Simulation summary

| Compound | Symmetry | System | Functional | Remark | Surface energy [J/m2] |
|---|---|---|---|---|---|
| MgBeSi2C3 | P63/mmc | (20-21) surface | r²SCAN | may be polar | 2.2 |
| tungsten trioxide (001) | #14 | - | r²SCAN | - | 0.4 |
| Zn3HfTi2N6 (01-13) | #156 | - | GGA-PBEsol | may be polar | 1.2 |
| Sr3AgHClF3 (107) | #44 | - | r²SCAN | may be polar | 0.4 |
| Sc3B4S (11-26) | #187 | - | r²SCAN | - | 1.9 |
| Bi4PdTe3 | R3m | (11-20) surface | r2SCAN+rVV10 | - | 0.5 |
| PbW2O6 (221) | #225 | - | r²SCAN | - | 1.2 |
| BaGa2O4 | Pna21 | (210) surface | r²SCAN | - | 1.0 |
| Bi3Ti3O11 (100) | #201 | - | GGA-PBEsol | - | 0.8 |
| GeIr2S3 (010) | #4 | - | r2SCAN+rVV10 | - | 1.4 |
| Mg2Ga4Sn | I4/mmm | (111) surface | r²SCAN | - | 0.8 |
| ThBi2 (110) | #129 | - | r2SCAN+rVV10 | - | 0.9 |
| ZrTi3 (21-30) | #191 | - | r²SCAN | - | 2.1 |
| Mg4Ni6Ge2O12(AsO4) | Cm | (010) surface | r²SCAN | - | 1.5 |
| AlGe3O8 | Cmmm | (310) surface | r2SCAN+rVV10 | - | 1.1 |
| tungsten diboride (210) | #59 | - | r²SCAN | - | 3.5 |